{"formula": "Zr10Ga6C", "sg": "P-31m", "xc": "r2SCAN", "C 2p orbital occupancy per atom": 3.3, "band center ε_2p − EF of occupied C states [eV]": -3.06}
{"formula": "C5H11N2O5P", "sg": "P-1", "xc": "r2SCAN + spin-orbit coupling", "VB spin splitting [meV]": 0.00, "valence-band spin-splitting coefficient α [eV Å]": 0.00, "SOC-induced conduction-band spin splitting [meV]": 0.00, "conduction-band spin-splitting coefficient α [eV Å]": 0.00}
{"formula": "trigonal FrCm(SO4)2", "sg": "P-3", "xc": "r2SCAN", "first-neighbor distance r(S–O) [Å]": 1.45, "Cm–O nearest-neighbor distance [Å]": 2.33, "first-neighbor distance r(Fr–O) [Å]": 3.31}
{"formula": "Y2VCo16", "sg": "R3m", "xc": "r2SCAN", "magnetization [T]": 1.18, "P(EF) [%]": -52}
{"formula": "Cs3KTh2Se6", "sg": "C2/m", "xc": "r2SCAN+rVV10", "volume per atom [Å³ per atom]": 36.0}
{"formula": "AlTa2Te4", "sg": "P21/c", "xc": "r2SCAN+rVV10", "remark": "metallic, and in good metals electrons carry most of the heat", "B/G": 1.51, "longitudinal sound velocity [km s⁻¹]": 3.08, "transverse sound velocity [km s⁻¹]": 1.83, "mean sound velocity vm [km s⁻¹]": 2.02, "Debye temperature [K]": 202, "lower limit of lattice thermal conductivity [W/(m·K)]": 0.42}
{"formula": "cubic NiSr2TeO6", "sg": "Fm-3m", "xc": "r2SCAN+U", "total magnetic moment per atom [μ_B/atom]": 0.00}
{"formula": "orthorhombic WTi2Si6", "sg": "C222", "xc": "r2SCAN", "average QTAIM atomic volume of Ti [Å3]": 9.4, "average QTAIM atomic volume of W [Å3]": 15.9, "average QTAIM atomic volume of Si [Å3]": 14.7}